DFT results

Calculations on a single B atom on freestanding pristine 1L h-BN with r2SCAN+rVV10 (remark: bonds of the sheet break open; the atom probably desorbs more easily than it passes; changing places with one of the sheet's atoms may be far easier) yield a zero-point correction to the barrier to pass through the sheet from where it lands of 0.05 eV.